First-principles data

According to optB88-vdW//rev-vdW-DF2, the CH2C(CH2)CO* fragmentation step giving CH2CCH2* + CO* on an Ru(0001) slab (remark: the same calculation in rev-vdW-DF2 missed its lab check) has an activation barrier relative to the adsorbed reactant of 0.41 eV. At the DD-PBE0 on HSE06 geometries level, a Ge substitutional adjacent to Cr at an interstitial site (Ge_{Si}–Cr_{i}) in diamond cubic silicon (space group Fd-3m) (charge +1, spin 5/2, about C2v symmetry, nucleus: Si with 3 Si at 2.33 to 2.41 Å, 1 Ge at 2.46 Å and 1 Cr at 2.49 Å, 2.49 Å from the atom with the most spin, mean of 2 alike) shows a spin-up minus spin-down electron count in the atom's Voronoi cell of 0.106 electrons. At the scalar-relativistic LDA level, an isolated pair of neutral Ti and Kr atoms (lowest electronic state found, relative to the separate atoms) (remark: not checked against measurements) shows an interaction energy at a separation of 0.25 Å of 8454.5 eV, an interaction energy at a separation of 0.3 Å of 5533.4 eV, an interaction energy at a separation of 0.35 Å of 3843.2 eV, an interaction energy at a separation of 0.4 Å of 2656.0 eV, an interaction energy at a separation of 0.45 Å of 1864.8 eV and an interaction energy at a separation of 0.5 Å of 1351.9 eV. At the rev-vdW-DF2//r²SCAN+rVV10 level, the reaction AlMe2(OiPr) → AlMe2* + OiPr* (AlMe2(OiPr) = isopropoxodimethylaluminium) on Cu(111) (clean surface) (0.88 nm² surface unit cell) (remark: not checked against measurements) shows an energy change of reaction from isolated reactants to adsorbed products of -0.46 eV. At the rev-vdW-DF2//r²SCAN+rVV10 level, the reaction O-H* + In(acac)3 → O-In(acac)2* + Hacac (first ligand exchange) on amorphous InGaZnO4 with 6.9 OH/nm² (surface cell area 1.16 nm²) (remark: not checked against measurements; one patch of a glass that a learned potential made) shows a pre-reaction adsorption energy, negative when bound of -1.59 eV, an energy of reaction between isolated reactants and isolated products of -0.96 eV, a reaction energy to the adsorbed product state, referenced to the separated reactants, before desorption of -1.01 eV and a ΔE_des of the gaseous product of 0.04 eV. According to transition-state theory with Eckart tunneling on CCSD(T)//ωB97X-D3(BJ), the gas-phase insertion SiH2Cl2 + SiCl2 → SiHCl2SiHCl2 (remark: the same calculation in ωB97M-V missed its lab check on rates; may be far slower at low pressure) has a log10 of the high-pressure-limit rate constant (cm³ molecule⁻¹ s⁻¹) at 100 °C of -25.1, a log10 of the high-pressure-limit rate constant (cm³ molecule⁻¹ s⁻¹) at 200 °C of -22.9, a log10 of the high-pressure-limit rate constant (cm³ molecule⁻¹ s⁻¹) at 300 °C of -21.3 and a log10 of the high-pressure-limit rate constant (cm³ molecule⁻¹ s⁻¹) at 400 °C of -20.3. According to rev-vdW-DF2, the reaction HCOO* → HCO* + O* on Rh(211) has a dTS(O-C), breaking bond of 1.86 angstrom, a modulus of the imaginary harmonic frequency of the transition structure on a rigid slab of 378 cm⁻¹, a q_ads(TS), net Bader charge of -0.86 e and a change in forward activation energy on including zero-point energy of -0.08 eV. At the HISS level, an O vacancy near the interface of amorphous SiO2 on amorphous InGaZnO4 (model 2) (2.3 Å into the amorphous InGaZnO4 from interface 1, total charge 0, reaction: the O vacancy + H2 → 2 H on its cations) (remark: one path at one site in one model; not checked against measurements) shows a ΔE‡ (forward) of 1.02 eV, an ETS − EFS of 1.92 eV and a ΔE = E_final − E_initial of -0.90 eV.